First-principles data

crystal; system; functional; remark; result
NH₂ on clean Al(111); coverage 0.91 per nm², intact; vdW-DF2; -; shortest bond from adsorbate N to surface Al 2.03 Å
CH₃CH(CH₃)N(ads) on NiAl(110) with Al/Ni termination; -; rev-vdW-DF2; -; "shortest bond from adsorbate N to surface Al 1.91 Å; shortest bond from adsorbate N to surface Ni 1.99 Å; C-C bond length within the adsorbate 1.53 Å; C-N bond length within the adsorbate 1.48 Å"
NH on an amorphous Al₂O₃ film surface with [OH] = 7.2 nm⁻²; coverage 0.90 per nm², intact; r2SCAN+rVV10; "one small patch, and a learned potential made the glass; the surface is metastable, as it has a lower form; at best metastable, as a reacted form is lower in r2SCAN+rVV10; a bond of the surface opens"; "shortest bond from adsorbate N to surface Al 1.89 Å; shortest bond from adsorbate N to surface O 1.50 Å; largest change in N-H bond length on adsorption -0.029 Å"